{"compound": "monoclinic Cd4SSeTe2", "space_group": "Pm, No. 6", "method": "B3PW91", "calculated minimum direct band gap [eV]": 1.124}
{"compound": "rhombohedral LaKO2", "space_group": "R-3m, No. 166", "system": "P = 10 GPa", "method": "DFT (PBEsol)", "calculated minimum direct band gap [eV]": 1.766}
{"compound": "wurtzite beryllium sulphide", "space_group": "P6_3mc, No. 186", "method": "r2SCAN meta-GGA", "calculated minimum direct band gap [eV]": 5.655}
{"compound": "orthorhombic ordered Hf0.25Zr0.75O2", "space_group": "C222, No. 21", "system": "+3% equibiaxial strain in (100), other strain components zero", "method": "HSE06@PBE", "calculated minimum direct band gap [eV]": 6.005}
{"compound": "GeYSbSe4", "system": "2D sheet", "method": "rev-vdW-DF2", "calculated minimum direct band gap [eV]": 1.383}
{"compound": "orthorhombic Ga3PAs2", "space_group": "Imm2, No. 44", "method": "PBE0@PBE", "calculated minimum direct band gap [eV]": 1.971}
{"compound": "orthorhombic InAlPAs", "space_group": "Pmm2, No. 25", "method": "DFT (PBEsol)", "calculated minimum direct band gap [eV]": 0.782}
{"compound": "In4TeSeS2", "space_group": "Pm", "method": "HSE06@PBE", "calculated minimum direct band gap [eV]": 1.730}